Simulation summary

Formula, Space group, lab value, Method, Remark, Result
NaZrTcH6, P4/nmm, -, r²SCAN, -, theoretical density 4.26 g cm⁻³; decomposition energy ΔEd (compound minus competing phases) -64 meV per atom; crystal binding energy relative to isolated atoms 3.43 eV per atom
Mg-Ti-Cu-Bi compound Mg₂Ti₃CuBi₃, P6₃/mcm, -, r2SCAN+rVV10, -, magnetic moment per atom 0.00 μ_B/atom
Cd(SCN)2, Pm, -, "HSE06, on the structure from r2SCAN, of the electrons alone, at long wavelengths", -, optical birefringence from the HSE06 hybrid functional 0.453; n (HSE06) 1.755
Th2PON, Amm2, -, r²SCAN, -, hole effective mass in the heaviest direction 2.71 m₀; hole DOS mass 0.95 m₀; energy separation to the next band at the valence band maximum 0.26 eV; smallest energy separation to the next band among states near the valence band maximum 0.17 eV
barium iodate, Cm, -, "at 0 K, r2SCAN", -, max. clamped EO coefficient rij 17.17 pm/V; maximum clamped electro-optic figure of merit n³r 104.0 pm/V; max. n³r^S/ε (ε parallel to the field) 13.87 pm/V
Pd₅Tl₃Se₂ (palladium thallium selenide), I4/mmm, -, r2SCAN+rVV10, -, mean atomic volume 20.3 Å³/atom
MgHfGe₂Te₆, R3, -, r2SCAN+rVV10, -, calculated smallest direct gap 1.31 eV
SrGeAs₂, I-42d, -, r2SCAN+rVV10, -, magnetic moment per atom 0.00 μ_B/atom
AgPo₂, Pa-3, -, r²SCAN, -, mean atomic volume 31.1 Å³/atom
CaBi, P63/mmc, -, r²SCAN, -, formation energy from the elements -0.77 eV per atom
CeNiP (cerium nickel phosphide), P6₃/mmc, -, r²SCAN, -, magnetic moment per atom 0.32 μ_B/atom
cubic titanium trialuminide, -, -, anisotropic Eliashberg theory in r2SCAN, -, r2SCAN superconducting critical temperature from the anisotropic Eliashberg equations 0.2 K
Mo₄Ni₃Al₅B₄ (molybdenum nickel aluminum boride), Pmmm, -, PBEsol, -, formation energy from the elements -0.54 eV per atom
sodium fluoroberyllate, Pnma, -, r2SCAN+rVV10, -, lowest zone-center optical phonon frequency -67 cm^-1; highest optical phonon frequency for q → 0 including the nonanalytic term 939 cm^-1
RhTe2, Pnma, "RhTe2 (phase not stated): band gap 0 eV (a metal, no gap)", r²SCAN, -, calculated energy band gap 0.00 eV
chalcopyrite cadmium tin arsenide, -, -, r2SCAN+rVV10, "only rough, in a semimetal", "Ep,mid/Ep,max of the three principal plasma energies 0.79"
Li-Ir-Sn compound Li₂IrSn, F-43m, -, isotropic Eliashberg theory in PBEsol, -, superconducting Tc within the isotropic approximation to Eliashberg theory 0.0 K
K-Au-Hg compound K₃Au₂Hg, Cmcm, -, r2SCAN+rVV10, -, bandwidth of hyperbolic dispersion 0.65 eV; chroma √(a*² + b*²) 12; L* value 57; a* (CIE 1976 L*a*b*) 5; b* -11; minimum ħω_p over polarizations 2.20 eV
PdGeS₃, C2/m, -, r2SCAN+rVV10, -, calculated energy band gap 1.33 eV
Sn₂SeS, Pmn2₁, -, rev-vdW-DF2, -, formation energy from the elements -0.50 eV per atom
KYOsH₆ (potassium yttrium osmium hydride), F-43m, -, r²SCAN, -, calculated energy band gap 2.88 eV
Tl₂BaO₂ (thallium barium oxide), R-3m, -, r2SCANh, -, calculated smallest direct gap 2.69 eV; calculated SOC-corrected band gap 2.41 eV; theoretical density 8.31 g cm⁻³
Bi₂Ti₃As₂O₁₂, R3, -, r²SCAN, -, calculated energy band gap 2.53 eV
HfSeS₂, P2₁/m, -, r2SCAN+D4, -, formation energy from the elements -1.34 eV per atom